## ordered SnSSe0.5Te0.5 [P3m1], ε_biaxial = -0.75%, strain plane (0001) in the ordered-cell basis
PBE+D3 results
DOS within ~0.4 eV of E_F: 0.304 states/eV per atom

## SrSi2 (strontium disilicide) [P4_332], (001)-oriented surface, film thickness 4.9 Å
PBE+D3(BJ) results
electron work function: 2.93 eV

## Ta2C, (11-20) film, about 8 Å thick
LDA results
DOS within ~0.2 eV of E_F: 0.830 states/eV per atom

## B1 lithium chloride, Pb_{Li}, 1 out of 16
PBEsol results
length of lattice vector a: 5.207 Å
average distance from the dopant site to its 6 nearest neighbors: 2.894 Å
lattice volume change on a per-atom basis: 8.827 %

## CoCu [P-6m2], (11-20)-oriented surface, film thickness 3.7 Å
PBE results
DOS within ~0.2 eV of E_F: 0.981 states/eV per atom
spin polarisation in the vicinity of the Fermi level: -66.89 %
maximum spin magnetic moment on a single atom: 1.924 Bohr magnetons

## ordered Cd0.5Hg0.5S [P3m1], (11-20)-oriented surface, film thickness 4.2 Å
HSE06@PBE results
calculated bandgap energy: 2.78 eV

## KAgAlF5 [Pmmm]
PBEsol results
frequency of the highest optical mode at Γ in the computed cell: 636.1 cm^-1

## Ga2SbBi [I-42d], (110) surface, 8.9 Å film
PBE results
surface energy: 0.38 J m⁻²

## TaNbSe3 [P2_1/m]
PET-MAD-S 1.6 (machine-learned potential) results
average volume per atom: 20.7 Å3/atom

## Nb3CN2 [Immm], (010)-oriented surface, film thickness 6.6 Å
PBE results
mean nearest-neighbour (NN) spacing: 2.138 Å
height difference between the highest and lowest nuclei in the film: 4.703 Å
smallest interatomic separation: 2.061 Å

## Al3PAs2 [Imm2], (010)-oriented surface, film thickness 18.0 Å
HSE06@PBE results
calculated bandgap energy: 1.67 eV

## IrPtO4 [P-42_1m]
PBE results
length of lattice vector a: 4.571 Å
unit cell dimension c: 6.395 Å
crystallographic density D_x: 11.22 g/cc
mean nearest-neighbour (NN) spacing: 1.992 Å
smallest interatomic separation: 1.978 Å